DFT (LDA) predicts that a free-standing 2D crystal of Sb2OS2 (+4.8% in-plane uniaxial strain perpendicular to the shortest lattice vector) has an electron affinity of 3.7 eV. HSE03 gives LuGdO3 (P3m1) (on the lattice of LaGdO3) a calculated band gap of 4.7 eV. PET-MAD-S 1.6 (machine-learned potential) predicts that orthorhombic TiW (Cmmm) (uniaxial strain ε = +3.6% along [001]) has a lowest optical phonon at the zone centre (negative if imaginary) of 132.4 cm⁻¹. DFT-PBEsol gives rhombohedral RhPt (R-3m) (strained +2.25% in shear between [0001] and [11-20]) a density of states within about 0.2 eV of the Fermi level of 1.685 states/eV per atom, a mean Fermi velocity of 4.333 10⁵ m/s, an energy relative to the unstrained cell of 2.735 meV/atom and a shear stress of 2.723 GPa.